Simulation summary

CH3CCHC(a) → CH2CCHC(a) + H(a) on the Ru(10-15) facet | optB88-vdW//rev-vdW-DF2 (remark: not checked against measurements) | reaction energy for separately adsorbed reactants and products -0.08 eV
the reaction TaI5* + H* → TaI4* + HI* on Si-terminated TaSi2(10-12) | r2SCAN+rVV10//rev-vdW-DF2 (remark: this method puts whole depositions too far uphill) | reaction energy for separately adsorbed reactants and products 0.40 eV
the reaction CHCHCHCC* → CCHCHCC* + H* on Mo(111) | optB88-vdW//rev-vdW-DF2 (remark: not checked against measurements) | reaction energy for separately adsorbed reactants and products 0.03 eV
Nb(CH3)* + H* → Nb* + CH4* on NbSi2 (10-12), Si-terminated surface | r2SCAN+rVV10//rev-vdW-DF2 (remark: this method puts whole depositions too far uphill; the surface itself rearranges) | reaction energy for separately adsorbed reactants and products 0.22 eV
the reaction Ni(CH2CHCH2)(Cp)* → Ni(CH2CHCH)(Cp)* + H* on Ni/Si-terminated NiSi(111) | RPBE//rev-vdW-DF2 (remark: this method puts whole depositions too far uphill) | reaction energy for separately adsorbed reactants and products -1.13 eV
the reaction MoO(OH)* → Mo(OH)* + O* on Mo/N-terminated β-Mo2N(001) | RPBE//rev-vdW-DF2 (remark: this method puts whole depositions too far uphill) | reaction energy for separately adsorbed reactants and products 1.33 eV
step in which adsorbed CHCHCHCHCHCO and adsorbed O react to give adsorbed CCHCHCHCHCO and adsorbed OH on Rh(111) | RPBE//rev-vdW-DF2 (remark: not checked against measurements) | reaction energy for separately adsorbed reactants and products 0.09 eV
amorphous SiO2 with 4.1 OH per nm², reaction [C2H3O2]* + Ru(dmpd)2 → dmpd* + [C2H3O2]Ru(dmpd) (Ru(dmpd)2 = bis(2,4-dimethylpentadienyl)ruthenium) at a full inhibitor layer of acetic acid (bound by AcOH + OH* → C2H3O2* + H2O; 3.4 per nm²), less one molecule per cell,, 1.45 nm² cell | ωB97M-V//r2SCAN+rVV10 (remark: not checked against measurements; one patch of a glass that a learned potential made; the slab has a lower form) | energy of the separated products relative to the separated reactants 1.61 eV
Ti(CH3)Cl3* dissociation to Ti(CH2)Cl3* + H* on the (110) face of the γ phase of TiAl, Al-terminated | rev-vdW-DF2 (remark: this method puts whole depositions too far uphill) | reaction energy for separately adsorbed reactants and products 0.05 eV
Cu2O(100) surface bearing 5.6 bridging OH groups per nm², representing the native oxide of copper, reaction MoO2Br2 → MoO2Br* + Br* (with one of the surface's OH pulled off it and onto the Mo), lateral cell area: 1.43 nm² | optB88-vdW//r2SCAN+rVV10 (remark: not checked against measurements) | reaction energy from the separated reactants to the adsorbed products -1.64 eV
hydroxylated monoclinic ZrO2(-111) with 4.5 bridging OH/nm², reaction O-H* + O-Zr(NMe2)3* → (O)2Zr(NMe2)2* + HNMe2 (later ligand exchange; following O-H* + Zr(NMe2)4 → O-Zr(NMe2)3* + HNMe2; the grafted Zr is bonded to two O of the surface), 1.33 nm² slab cell | HSE06-D3(BJ)//r2SCAN+rVV10 (remark: not checked against measurements) | reaction energy to the separated products at the best site found 0.90 eV | E_rxn, adsorbed final state, no desorption 0.66 eV
Si(100)-(2×1), OH + H on every dimer, non-alternating (all OH on the same side of the dimer row), reaction O-H* + O-Hf(NEtMe)3* → (O)2Hf(NEtMe)2* + HNEtMe (later ligand exchange; following O-H* + Hf(NEtMe)4 → O-Hf(NEtMe)3* + HNEtMe; the grafted Hf is bonded to one O of the surface), 1.18 nm² slab cell | r2SCAN+rVV10 (remark: not checked against measurements) | reaction energy to the separated products at the best site found -0.13 eV